Formula & Symmetry & Method & Remark & Longitudinal sound speed in the polycrystalline material [km s⁻¹] & Polycrystalline transverse sound velocity [km s⁻¹] & Elastic-constant Debye temperature TD [K] & experiment \\
\hline
YSc2Pt6Pd3 & C2/m & DFT (PBEsol) & - & 4.590 & 2.389 & 316.8 & - \\
V9TiRe2 & Cmmm & DFT (PBEsol) & - & 5.752 & 2.574 & 364.5 & - \\
monoclinic AgCuSc2Se4 & Cm, No. 8 & DFT (PBEsol) & - & 4.030 & 2.141 & 257.4 & - \\
Ca2Pd2Sn & Immm & DFT (PBEsol) & - & 4.261 & 2.211 & 261.8 & - \\
cubic CoWTa2 & Fm-3m, No. 225 & SevenNet-0 (machine-learned potential) & - & 4.254 & 1.459 & 197.1 & - \\
orthorhombic Co2MoNb3 & Fmm2, No. 42 & DFT (PBEsol) & - & 6.052 & 2.959 & 404.1 & - \\
monoclinic Mg3BeSeTeS2 & Cm, No. 8 & DFT (PBEsol) & - & 5.027 & 2.448 & 286.2 & - \\
CdMgZnS3 & Cc & DFT (PBEsol) & - & 5.016 & 2.423 & 289.2 & - \\
orthorhombic VTiGe & Pmmn, No. 59 & DFT (PBEsol) & - & 6.170 & 3.092 & 422.2 & - \\
cubic IrRuTaMg & F-43m, No. 216 & PET-OMAD-S (machine-learned potential) & - & 5.157 & 2.844 & 383.2 & - \\
orthorhombic Zn4TiZr & Pmmm, No. 47 & DFT (PBEsol) & - & 5.289 & 3.006 & 398.2 & - \\
orthorhombic PtRuLa2Si6 & Amm2, No. 38 & DFT (PBEsol) & - & 5.594 & 3.119 & 395.7 & - \\
monoclinic VNbB8 & C2/m, No. 12 & DFT (PBEsol) & doubtful: it relaxed to a cell whose proportions differ from the given one's by over 8% & 10.85 & 6.774 & 1094 & - \\
rock-salt CaO & Fm-3m, No. 225 & DFT (PBEsol) & - & 8.069 & 4.841 & 667.6 & longitudinal speed of sound = 8.12 km/s (298 K), transverse speed of sound = 4.932 km/s (rock salt, 298 K, Hill average of single-crystal constants, ultrasonic pulse), Debye temperature = 674.4 K (rock salt, 298 K, from elastic constants, Hill average, pulse ultrasonics) \\
Lu2Zr2Se7 & Fd-3m & DFT (PBEsol) & - & 3.789 & 1.581 & 180.3 & - \\
triclinic InB4PSb2As2 & P1, No. 1 & PET-OMAD-S (machine-learned potential) & - & 5.837 & 3.465 & 445.0 & - \\
monoclinic In3AlS6 & Cm, No. 8 & DFT (PBEsol) & - & 3.358 & 1.899 & 206.3 & - \\
monoclinic Al3GaP3Sb & Cm, No. 8 & HISS & - & 6.571 & 3.773 & 443.8 & - \\
ScHfIrCu & F-43m & MACE-MPA-0 (machine-learned potential) & - & 4.337 & 2.125 & 275.4 & - \\
orthorhombic AlWNb & Imma, No. 74 & DFT (PBEsol) & - & 5.573 & 2.919 & 383.5 & - \\
W2CuRuIr2Rh2 & C222 & DFT (PBEsol) & - & 5.717 & 3.158 & 436.1 & - \\
monoclinic Mn5Mo & C2/m, No. 12 & DFT (PBEsol) & - & 6.446 & 3.105 & 461.0 & - \\
cubic RhRb3H6 & Fm-3m, No. 225 & PET-OMat-S (machine-learned potential) & - & 3.262 & 1.890 & 243.1 & - \\
orthorhombic Al3PAs2 & Imm2, No. 44 & r2SCAN meta-GGA & - & 6.629 & 3.800 & 448.3 & - \\